Simulation summary

Calculations on NaTa<sub>3</sub>O<sub>8</sub> [Pmmn, #59] with SCAN (remark: doubtful: it includes the strain energy of another functional's geometry) yield a ΔE<sub>f</sub> of -2.99 eV per atom. With DFT (PBE), we obtain for half-Heusler yttrium platinum bismuthide a ΔE<sub>f</sub> of -1.01 eV per atom. With DFT (PBE), we obtain for Pb3SiO [Pm-3m] a ΔE<sub>f</sub> of -0.03 eV per atom. Calculations on CaNi<sub>2</sub>O<sub>4</sub> [Cmcm, #63] with r2SCAN meta-GGA (remark: doubtful: it includes the strain energy of another functional's geometry) yield a ΔE<sub>f</sub> of -1.70 eV per atom. Calculations on copper cobalt sulfide (CuCo<sub>2</sub>S<sub>4</sub>) [Fd-3m, #227] with MACE-MPA-0 (machine-learned potential) yield a ΔE<sub>f</sub> of -0.41 eV per atom. With PBE+D3(BJ), we obtain for Ga<sub>3</sub>B<sub>3</sub>As<sub>2</sub>Sb<sub>4</sub> [Cm, #8] a ΔE<sub>f</sub> of 0.15 eV per atom. Calculations on Bi2O2S [I4/mmm] with SevenNet-0 (machine-learned potential) yield a ΔE<sub>f</sub> of -0.99 eV per atom. With DFT (PBE), we obtain for Ga<sub>2</sub>AlP<sub>3</sub> [P-3m1, #164] a ΔE<sub>f</sub> of -0.11 eV per atom.